Simulation summary

Ta2RuNiSn2 in No. 122
functional: HSE06
theoretical widest gap near the Fermi level: 0.641 eV
theoretical gap between filled and empty levels: 0.641 eV

Cd3ZnSe3Te(010) in No. 8, 4.3 Å thin film
functional: HISS
theoretical band gap: 3.44 eV